Calculations on a Ga atom (bonded to 4 O; 2.68 Å from the defect) at an O vacancy holding two H (charge 0; as two H on metals; the missing O was bonded to 2 Ga and 1 Zn; nearest metals Zn at 1.7 Å, Ga at 2.0 Å, Ga at 2.7 Å, Zn at 2.8 Å and Zn at 3.5 Å) in amorphous InGaZnO4 of low density (5.24 g/cm³) with r²SCAN (remark: such values missed their lab check; a learned potential made the glass; includes a lasting rearrangement of the glass; the sign means little, as η is near 1) yield a ⁷¹Ga C_Q of 28.9 MHz and an electric field gradient asymmetry parameter of 0.97.